Task: estimate the r²SCAN result for a neutral Sb-on-As antisite in Sb2AsS2 (space group C2/m) (30-atom supercell) (remark: doubtful: the average over energy may be far from the value at the Fermi level itself, and can even change the other way).
Answer: density of states within about 0.4 eV of the Fermi level 0.015 states/eV per atom

Q: What does LAK give for the neutral H interstitial in ordered Ge0.5SiSn0.5C (space group P3m1) (24-atom supercell)?
A: The density of states within about 0.4 eV of the Fermi level is 0.066 states/eV per atom.

Task: estimate the PBEsol result for Ge.
Answer: density of states within about 0.4 eV of the Fermi level 0.038 states/eV per atom

Q: What does PBEsol give for La5Ca3Sr6 (space group Pm)?
A: The density of states within about 0.4 eV of the Fermi level is 1.597 states/eV per atom and the energy of mixing from Sr3Ca4 and Sr3La4 in the R3m structure is 56.24 meV/atom.